Computed values

Compound & Case & Theory & Remark & Result \\
\hline
sapphire (alumina) & Ru$_\text{i}$ center & r²SCAN & this charge state isn't settled & nearest-neighbour Ru–O distance, charge state +4 1.96 Å; nearest-neighbour Ru–O distance, charge state +3 1.98 Å; nearest-neighbour Ru–O distance, charge state +2 2.05 Å; nearest-neighbour Ru–O distance, charge state +1 2.09 Å; nearest-neighbour Ru–O distance, charge state 0 2.19 Å; nearest-neighbour Ru–O distance, charge state -2 2.04 Å \\
In-Ga-O in the amorphous phase (In:Ga at. ratio 1:1) & O atom (bonded to 3 Ga; 3.22 Å from the defect) at an O vacancy (charge 0; the missing O was bonded to 2 In and 1 Ga; nearest metals In at 1.8 Å, In at 2.3 Å, Ga at 3.0 Å, Ga at 3.1 Å and Ga at 3.3 Å) & LAK on r2SCAN geometries & such values missed their lab check; a learned potential made the glass & ¹⁷O QCC (C_Q) 6.03 MHz \\
reaction Ir(chd)* + O* → Ir(cyclo[CH2CHCHCHCHCH])* + OH* on Ir(111) & chd: 1,3-cyclohexadiene & rev-vdW-DF2 & this method puts whole depositions too far uphill & reaction energy with each species adsorbed separately 0.17 eV \\
substrate-free HfO$_2$ film 5 cation layers thick, cut parallel to the (111) plane of the monoclinic P21/c crystal & with 1 HF taken up on each face per 49 Å² cell & r2SCAN+rVV10 & not checked against measurements & Δd_1,2/d$_{bulk}$ (cation layers counted from the surface, average of both surfaces) 0.2 %; Δd_2,3/d$_{bulk}$ (cation layers counted from the surface, average of both surfaces) 0.3 % \\